Simulation summary

Crystal & Symmetry & System & Functional & Remark & Result & measured \\
\hline
BaLi2Se2 & P-3m1, no. 164 & - & PET-OMat-S (machine-learned potential) & - & lowest optical-branch frequency at the BZ center (negative for an imaginary mode) 93.86 cm⁻¹ & - \\
MnSe2Zn & P-4m2, no. 115 & - & SCAN+rVV10 & not the ground state & volume per atom 23.2 A^3/atom & - \\
PbTiF6 & Fm-3m & on the lattice of CaTiF6 & DFT (r2SCAN) & - & lowest optical-branch frequency at the BZ center (negative for an imaginary mode) -134.5 cm⁻¹ & - \\
HfInS & P4/nmm, no. 129 & - & rev-vdW-DF2 & - & heat of formation -0.81 eV per atom & - \\
CuAu-ordered copper indium diselenide & - & - & DFT-LDA & - & heat of formation -0.41 eV per atom & CuInSe2 (I-42d): formation enthalpy -200 kJ/mol \\
NbRh & P2/m, no. 10 & at 6 GPa & DFT (r2SCAN) & - & electronic density of states near the Fermi level (within about 0.2 eV) 0.936 states/eV per atom & - \\
cesium strontium fluoride (CsSrF3) & R-3c, no. 167 & - & G0W0+BSE & - & binding energy of the lowest Q = 0 exciton 1.439 eV; 589 nm refractive index with excitonic contributions included 1.538 & - \\
InB3P2Sb2 & P3m1 & - & DFT (r2SCAN) & - & heat of formation 0.21 eV per atom & - \\
CsKLa2O4 & P-6m2, no. 187 & - & DFT (PBEsol) & - & static ε_r 18.9 & - \\
scandium dioxide (ScO2) & P-1, no. 2 & - & optB88-vdW & - & volume per atom 11.1 A^3/atom & - \\
InNi2Pd & P4/mmm, no. 123 & - & SCAN & - & heat of formation -0.15 eV per atom & - \\
AgAl4Si & R-3m, no. 166 & - & DFT (PBEsol) & - & heat of formation 0.02 eV per atom & - \\
Co6Ga4MnV & C2/m, no. 12 & - & DFT-LDA & doubtful: it includes the strain energy of another functional's geometry & mixing enthalpy with respect to Cmmm MnCo3Ga2 and Cmmm VCo3Ga2 -13.74 meV/atom & - \\
thallium gallium diselenide (TlGaSe2) & Pmn21, no. 31 & - & DFT (r2SCAN) & - & heat of formation -0.44 eV per atom & - \\
Fe2PdPt & Cmmm, no. 65 & - & DFT (PBEsol) & - & lowest optical-branch frequency at the BZ center (negative for an imaginary mode) 83.71 cm⁻¹ & - \\
gallium(II) sulfide (GaS) & R-3m, no. 166 & sheared by +2.25% between the [1-100] and [0001] axes & r2SCAN+D3(BJ) & - & average nearest-neighbour interatomic distance 2.328 Å; shortest S–neighbor distance in the first coordination shell 2.328 Å; maximum first-shell S–neighbour separation r_max 2.329 Å & - \\
CdClLiSe & R3m, no. 160 & - & DD-PBE0 & - & calculated minimum direct energy gap 2.972 eV & - \\
AlBGa2P4 & P3m1, no. 156 & biaxially strained by -1.5% in the (10-10) plane & DFT (r2SCAN) & - & energy relative to the unstrained structure 5.917 meV/atom; direction-averaged in-plane stress σ_ip (positive for tension) -3.532 GPa & - \\
ordered CaS0.5Se0.5 & P4/mmm, no. 123 & constrained to the Sr2SSe lattice & B3PW91 & - & calculated band-gap energy 3.90 eV & - \\
GaOPS2Se & P1, no. 1 & - & TASK & doubtful & hole effective mass m_h* harmonically averaged over directions 1.458 m_e & - \\
Ag2HgSiSe3Te & Cm & - & DFT (r2SCAN) & - & lattice constant a 8.533 Å; b lattice parameter 8.376 Å; cell parameter along the c axis 7.359 Å; theoretical density 6.187 g/cm3; average nearest-neighbour interatomic distance 2.462 Å; β angle of the conventional unit cell 124.4 degrees & - \\
TaRuIrCu & Pmmm & - & SCAN+rVV10 & - & calculated band-gap energy 0.00 eV & - \\
GaHfMgZn & Pmmm, no. 47 & - & DFT (PBEsol) & without LO-TO splitting & highest phonon wavenumber at q = 0 (without LO–TO splitting) 297 cm⁻¹ & - \\
Li4SSe & P4/mmm & - & DFT (PBEsol) & - & effective mass of electrons 0.37 m_e & - \\